DFT results

CuZn2InS4 in I-4 by HSE06 hybrid DFT -> calculated band gap 2.03 eV